[HSE06 ΔSCF on r²SCAN+rVV10 geometries] Ge(100)-(2×1):H with H–Ge–Ge–H dimers, surface Ge atom (bonded to 3 Ge, and to Cl of the adsorbate; 0.1 Å below the adsorbate-free surface's top heavy atom) beside the adsorbed product of the step Ge-H* + BCl3 → Ge-Cl* + BHCl2, coverage 0.78 per nm² (remark: a 3p hole stands in for the 3d one; the product may have lower forms): binding energy Eb of the germanium 3d5/2 level with respect to the vacuum level of the surface without adsorbates (calibrated to one measured line) = 34.32 eV, Ge 3d5/2 CLS relative to the substrate component = 0.61 eV
[PBEsol ΔSCF on r²SCAN+rVV10 geometries] Si0.5Ge0.5(100)-(2×1), with one Cl on each dimer atom, surface Ge atom (bonded to H and 3 Si; 2.0 Å below the adsorbate-free surface's top heavy atom) beside reacted SiH3(NiPr2) (split into C6H16ClNSi (with Cl from the slab, with no bond to the surface) and H (on Ge)), coverage 0.82 per nm² (remark: its lab check passed, but had no case like this; one random arrangement of the alloy; a 3p hole stands in for the 3d one; other products may be lower): binding energy Eb of the germanium 3d5/2 level with respect to the vacuum level of the surface without adsorbates (calibrated to one measured line) = 35.03 eV, Ge 3d5/2 CLS relative to the substrate component = 0.07 eV